Simulation summary

Q: What does DFT-r2SCAN give for an O atom (bonded to 3 In and 1 Ga; 2.87 Å from the defect) at interstitial H (charge -1; as a hydroxyl; nearest metals Ga at 2.3 Å, In at 2.7 Å, Ga at 2.9 Å, In at 2.9 Å and Ga at 2.9 Å) in amorphous phase of In-Ga-Zn-O with 2:2:1 cation stoichiometry (remark: not checked against measurements; a learned potential made the glass; metals trap two of the electrons, and in HSE06 such forms are almost never as stable as charge +1; without the cell's charged background, about 0.2 eV higher per unit of positive charge; with the core hole its sign may differ)?
A: The O 1s binding energy shift in the initial-state approximation, relative to the O mean in the pristine film is -0.11 eV and the defect-induced initial-state shift in the O 1s binding energy of the same atom is -0.11 eV.

Q: What does ωB97M-V//r2SCAN+rVV10 give for ClF3 adsorbed on a β-Si3N4(0001) surface terminated with 6.0 NH2 nm⁻² and 6.0 NH nm⁻² (coverage 0.67 per nm², reacted: split into F2Cl (unbound) and F (on N), 1 Cl-F bond opened) (remark: not checked against measurements; other products may be lower)?
A: The reaction energy for chemisorption from the gas, with reaction at the surface (negative = exothermic) is -2.10 eV.

Q: What does PBEsol + Landauer transport give for the Σ75 (7-51)[11-2] symmetric tilt grain boundary in fcc Rh (remark: the same calculation in r2SCAN missed its lab check)?
A: The specific resistance is 0.300 fΩ m², the mean electron reflectivity is 41.0 % and the specific Landauer conductance (per unit area) is 1.367 ×10¹⁵ S/m².

Q: What does LAK ΔSCF on r2SCAN geometries give for a Ga atom (neighbours O at 1.82, 1.90 and 1.91 Å; H at 1.58 Å; nearest metal Ga at 3.23 Å; 1.58 Å from the defect) at an O vacancy holding two H (charge 0; as two H on metals; the missing O was bonded to 3 Ga; nearest metals Ga at 1.9 Å, Ga at 2.0 Å, Ga at 2.4 Å, Ga at 3.3 Å and Ga at 3.4 Å) in amorphous ternary oxide containing gallium and zinc in a mole ratio of 2 to 1 (remark: not checked against measurements; a learned potential made the glass)?
A: The Ga 2p BE shift vs. mean Ga BE of the defect-free film is 0.37 eV.

Q: What does r2SCAN+rVV10 give for the reaction Zr-O-H* + Hf(NMe2)4 → Zr-O-Hf(NMe2)3* + HNMe2 (next cycle's ligand exchange; following O-H* + ZrCl4 → O-ZrCl3* + HCl and then O-ZrCl3* + H2O → O-ZrCl2(OH)* + HCl and then O-ZrCl2(OH)* + H2O → O-ZrCl(OH)2* + HCl and then O-ZrCl(OH)2* + H2O → O-Zr(OH)3* + HCl; the grafted Zr is bonded to one O and one OH of the surface) on α-cristobalite SiO2(101) with 4.9 single silanols per nm² (1.63 nm² cell)?
A: The change in activation energy on including ZPE, with the adsorbed state as the initial state is -0.04 eV, the zero-point vibrational contribution to the energy of the activated complex, relative to the separated reactants is 0.02 eV, the ZPE(adsorbed state before reaction) − ZPE(separated reactants) is 0.06 eV and the ZPE correction to the reaction energy, separated reactants → separated products is 0.09 eV.

Q: What does rev-vdW-DF2 give for an ordered monolayer of the thiol C10H5F17S (R-SH → RS* + ½ H2, R = 1H,1H,2H,2H-perfluorodecyl) on bare TiN(100) (3.2 molecules per nm², 2 per cell) (remark: this kind of calculation missed its lab check; such tilts were far too large)?
A: The mean polar angle of the tail axes w.r.t. the surface normal is 37 deg.

Q: What does RPBE on r2SCAN geometries give for Si diffusion by exchange with a vacancy in niobium mononitride (NbN) (P-6m2, hexagonal) (N-substitutional, in a pair with V_N, rich limits at Δμi = 0 or zero vacancy formation energy, whichever is reached first, without other compounds) (remark: the same calculation in r2SCAN missed its lab check; diffusion in real samples may be far faster)?
A: The Ea for diffusion, equilibrium cv, Nb-rich is 4.76 eV and the Ea for diffusion, equilibrium cv, N-rich is 6.67 eV.

Task: estimate the one-shot HSE06 on r2SCAN+rVV10 orbitals and geometries result for a free-standing (111) film of 5 cation layers cut from polar orthorhombic (Pca21) ZrO2 (polar axis c, with 5 H2O taken up on each face per 46 Å² cell) (remark: this method missed its lab check; some molecules are loosely bound and turn easily; sensitive to the arrangement of H; the k-mesh can miss a band edge).
Answer: ionisation energy from the bulk band edge (polarisation's positive face) 6.17 eV and ionisation energy I from bulk Ev at the surface with negative bound charge 8.24 eV

Task: estimate the DFT (LDA) result for wurtzite ZnO co-doped with Li (8.33% of cation sites) and In (8.33% of cation sites) (0 GPa, one Zn40Li4In4O48 quasirandom supercell, spatially uniform +P to −P switching through P6_3/mmc) (remark: the same calculation in r2SCAN+rVV10 missed its lab check; real films switch at far lower fields).
Answer: intrinsic Ec from the steepest slope of the path (forward) 13.2 MV/cm and intrinsic Ec from the steepest slope of the path (backward) 12.0 MV/cm

Q: What does DFT-r2SCAN give for an In atom (bonded to 5 O; 3.56 Å from the defect) at an O vacancy holding two H (charge +2; as one H on metal and a hydroxyl; the missing O was bonded to 3 In; nearest metals In at 2.1 Å, In at 2.2 Å, In at 2.9 Å, Zn at 3.5 Å and In at 3.6 Å) in amorphous In-Zn oxide (In:Zn = 1:5) (remark: such values missed their lab check, which had only other elements; a learned potential made the glass; the sign means little, as η is near 1)?
A: The C_Q(¹¹⁵In) is -153 MHz and the asymmetry parameter of the nuclear quadrupole interaction is 0.95.

Task: estimate the harmonic transition-state theory on RPBE//rev-vdW-DF2 result for the reaction N(CH3)2* + CH3OH* → HN(CH3)2* + CH3O* on Mo(111).
Answer: log10 of the forward reaction rate per site in s⁻¹ at unit coverages and 200 °C 11.6, log10 of the forward reaction rate per site in s⁻¹ at unit coverages and 300 °C 11.8, log10 of the forward reaction rate per site in s⁻¹ at unit coverages and 400 °C 11.9 and common logarithm of the rate constant of the back reaction in s⁻¹ per site, at 300 °C and unit coverages 6.3

Q: What does rev-vdW-DF2//r2SCAN+rVV10 give for the reaction Ru(tmm)(CO)3 → Ru(tmm)(CO)2* + CO* (Ru(tmm)(CO)3 = tricarbonyl(trimethylenemethane)ruthenium) at a full inhibitor layer of pentanenitrile (bound by BuCN → C5H8N* + ½ H2; 2.5 per nm²) on pristine Ru(0001) (1.57 nm² supercell) (remark: not checked against measurements; the inhibitors move aside, over an unknown barrier)?
A: The energy of the adsorbed products relative to the separated reactants is -0.48 eV.

Task: estimate the PBEsol ΔSCF on r2SCAN+rVV10 geometries result for a surface W atom (bonded to 10 W, and to Mo of the adsorbate; level with the adsorbate-free surface's top heavy atom; one of 2 alike) beside reacted MoCl5 (split into Cl2Mo (on W) and 3 × Cl (on W)) on bare W(110) (coverage 0.88 per nm²) (remark: its lab check passed, but had no case like this; other products may be lower).
Answer: W 4f7/2 XPS peak position on a Fermi-referenced binding-energy scale calibrated with one measured line 31.08 eV and ΔBE(W 4f7/2) vs. the substrate peak -0.31 eV

Task: estimate the HSE06 ΔSCF on r2SCAN geometries result for a Zn atom (neighbours O at 1.97, 2.02 and 2.07 Å; H at 1.61 Å; nearest metal Zn at 2.90 Å; 1.61 Å from the defect) at interstitial H (charge -1; as H on metal; nearest metals Zn at 1.6 Å, Zn at 1.9 Å, In at 2.9 Å, Zn at 3.0 Å and Zn at 3.0 Å) in amorphous ternary oxide containing indium and zinc in a mole ratio of 1 to 3 (remark: not checked against measurements; a learned potential made the glass; usually not the lowest form at this charge; without the cell's charged background, about 0.2 eV higher per unit of positive charge).
Answer: Zn 2p BE shift vs. mean Zn BE of the defect-free film 0.28 eV

Q: What does CCSD(T)//ωB97X-D3(BJ) give for the gas-phase ion-pair formation e⁻ + MnMe → Mn⁺ + CH3⁻ + e⁻ (remark: not checked against measurements; a ground state's spin is unsure)?
A: The minimum energy thermochemically required for the reaction at 0 K is 8.68 eV.

Q: What does optB88-vdW//rev-vdW-DF2 give for the reaction CHCHCHCHCO* + O* → CCHCHCHCO* + OH* on the Co(0001) surface (remark: the same calculation in rev-vdW-DF2 missed its lab check)?
A: The activation barrier from reactants adsorbed at infinite separation is 1.21 eV.

Q: What does r2SCAN+rVV10 give for Sb single atom on pristine 1T-phase PtSe2 monolayer, free-standing (at the saddle point for penetration through the sheet)?
A: The deformation energy, E_def, of the 2D sheet is 4.78 eV.

Task: estimate the r2SCAN+rVV10 result for the reaction MoOCl4 → MoOCl3* + Cl* on F-terminated amorphous Al2O3 (7.2 F nm⁻²) (1.11 nm² supercell) (remark: one patch of a glass that a learned potential made; the slab has a lower form).
Answer: Bader charge on the reacting Al atom in the transition state 2.58 e, Bader charge on the reacting F atom in the transition state -0.83 e, Bader charge on the reacting Mo atom in the transition state 2.47 e and Bader charge on the reacting Cl atom in the transition state -0.77 e

Q: What does DFT-r2SCAN give for an In atom (neighbours O at 2.07, 2.16, 2.17, 2.26 and 2.26 Å; nearest metal Ga at 2.91 Å; 3.69 Å from the defect) at an O vacancy holding one H (charge 0; as H on metal; the missing O was bonded to 1 In and 2 Zn; nearest metals Zn at 1.8 Å, Zn at 2.2 Å, Zn at 2.8 Å, In at 3.0 Å and Zn at 3.3 Å) in amorphous In-Ga-Zn oxide (In:Ga:Zn = 1:1:2) (remark: not checked against measurements; a learned potential made the glass; it may ionize in a larger cell; this method's Ga and In couplings were 30 to 70% too small in two measured radicals; the isotropic part lacks core polarization; this form is never the stable one in HSE06)?
A: The isotropic hyperfine constant A_iso of ¹¹⁵In is 1017 MHz, the principal hyperfine parameter Aii of ¹¹⁵In (smallest in magnitude) is 984 MHz, the intermediate-magnitude principal value of the ¹¹⁵In hyperfine tensor is 986 MHz and the ¹¹⁵In hyperfine interaction along the principal axis of strongest coupling is 1081 MHz.

Task: estimate the r2SCAN ΔSCF on r2SCAN+rVV10 geometries result for a Cl atom (bonded to Al of the surface) of the adsorbed product of the step HfCl4 → HfCl3* + Cl* on bare Al(111) (coverage 0.91 per nm²) (remark: its lab check passed, but had no case like this; the product may have lower forms).
Answer: Cl 2p3/2 XPS peak position on a Fermi-referenced binding-energy scale calibrated with one measured line 197.99 eV

Q: What does DFT-PBEsol give for wurtzite AlN co-doped with Mg (16.7% of cation sites) and Ta (8.33% of cation sites) ((0001) film, in-plane biaxial strain +3%, a single quasi-random Al36Mg8Ta4N48 configuration) (remark: not checked against measurements)?
A: The piezoelectrically stiffened longitudinal sound velocity along the c axis is 7.91 km/s.

Q: What does DD-PBE0 on r2SCAN geometries give for an interstitial Sr atom in organosilicate glass (SiCOH) with CH3:Si = 1:1 (charge state +2, EF at midgap, averaged over the lowest-energy site of each cell) (remark: not checked against measurements; the glass is a bond-switching model)?
A: The dissolution energy with respect to a free Sr atom is -3.39 eV.

Q: What does r2SCAN+rVV10 give for wurtzite Al0.67Sc0.33N doped with 16.7% Ga on the cation sites ((0001) film, in-plane biaxial strain -1%, a single quasi-random Al24Sc16Ga8N48 configuration)?
A: The mean BEC of Al perpendicular to c is 2.64 e, the average Born effective charge of Al along the c axis is 2.72 e, the mean BEC of Sc perpendicular to c is 3.02 e, the average Born effective charge of Sc along the c axis is 3.23 e, the mean BEC of Ga perpendicular to c is 2.65 e and the average Born effective charge of Ga along the c axis is 2.84 e.

Q: What does DFT-r2SCAN give for V_O defect in the interface region of a-Al2O3 on a-InGaZnO4 (at a depth of 0.7 Å in amorphous InGaZnO4 from interface 2, with 1 Al, 1 Ga and 1 In nearest neighbors) (remark: one site in one model; one charge is only metastable; not converged with the cell's size; a lower structure may be missing; the same calculation in HSE06 missed its lab check)?
A: The +2/+1 trap level above the valence band edge of amorphous InGaZnO4 is 3.18 eV.

Task: estimate the HSE06 on r2SCAN+rVV10 geometries result for a bilayer of H-WSTe (S-W-Te from the bottom) on WSe2 in AbA CaC stacking (sites lettered from the bottom, anions in capitals, strained to a common lattice) (remark: not checked against measurements).
Answer: calculated energy gap 1.0 eV

Q: What does DFT-r2SCAN give for H_i defect in amorphous In-Zn oxide, cation ratio In:Zn = 1:2 (-1 charge, hydroxyl H on an O linked to Zn at 1.99, 2.14 Å and In at 2.39 Å, next O at 2.13 Å from H) (remark: a learned potential made the glass; this method's wavenumbers just missed their lab check)?
A: The calculated harmonic O-H stretch frequency is 3545 cm-1, the O–H distance is 0.975 Å and the QTAIM charge of H is 0.56 e.

Task: estimate the optB88-vdW//rev-vdW-DF2 result for Nb(N(CH3)2)5 adsorbed on Si-terminated NbSi2(10-12) (remark: the same calculation in rev-vdW-DF2 missed its lab check).
Answer: E_ads (negative if bound) -1.18 eV and formation energy ΔEf with respect to solid niobium and gaseous CH4, NH3 and H2 7.34 eV

Q: What does HSE06 (partly with r2SCAN force constants) + T-matrix and Boltzmann transport give for the point defect C_O in monoclinic hafnium dioxide (P2_1/c, monoclinic) (threefold-coordinated O site, -2 charge state, free-carrier scattering neglected, defect concentration 1×10²⁰ cm⁻³) (remark: the same calculation in r2SCAN missed its lab check on dopants that give free carriers; the host's anharmonic force constants fit less well than usual)?
A: The ⟨τph-def⁻¹⟩ at 1.5 THz (mass difference only) is 0.00057 ns⁻¹, the ⟨τph-def⁻¹⟩ at 2 THz (mass difference only) is 0.0017 ns⁻¹, the ⟨τph-def⁻¹⟩ at 3 THz (mass difference only) is 0.0084 ns⁻¹, the ⟨τph-def⁻¹⟩ at 4 THz (mass difference only) is 0.054 ns⁻¹, the ⟨τph-def⁻¹⟩ at 6 THz (mass difference only) is 0.97 ns⁻¹ and the ⟨τph-def⁻¹⟩ at 8 THz (mass difference only) is 14 ns⁻¹.

Task: estimate the r2SCAN+rVV10 result for anatase TiO2 with 1 In for Ti and 1 interstitial H in 8 formula units (lowest arrangement found, stress-free, space group Cm) (remark: not checked against measurements).
Answer: proportion of the valence band edge derived from oxygen states 0.96 and relative contribution of Ti orbitals to the CB edge 0.98

Task: estimate the B2GP-PLYP-D3(BJ)//ωB97X-D3(BJ) result for the gas-phase dissociation SiCl3(NHtBu) → SiCl3 + NHtBu (remark: not checked against measurements).
Answer: ΔE_diss(0 K) 4.47 eV

Task: estimate the scalar-relativistic r2SCAN result for an isolated pair of neutral In and Xe atoms (lowest electronic state found).
Answer: relative energy E_rel of the second-lowest vs. the lowest electronic configuration found at 1 Å 0.64 eV, relative energy E_rel of the second-lowest vs. the lowest electronic configuration found at 3 Å 0.96 eV, relative energy E_rel of the second-lowest vs. the lowest electronic configuration found at 3.25 Å 0.64 eV and relative energy E_rel of the second-lowest vs. the lowest electronic configuration found at 3.5 Å 0.40 eV

Task: estimate the scalar-relativistic r2SCAN result for an isolated pair of neutral S atoms (lowest electronic state found, spin-unrestricted).
Answer: ⟨S²⟩(R = 0.45 Å) 1.00, ⟨S²⟩(R = 0.5 Å) 1.00, ⟨S²⟩(R = 0.6 Å) 1.00, ⟨S²⟩(R = 0.7 Å) 1.00, ⟨S²⟩(R = 0.8 Å) 2.02 and ⟨S²⟩(R = 0.9 Å) 2.01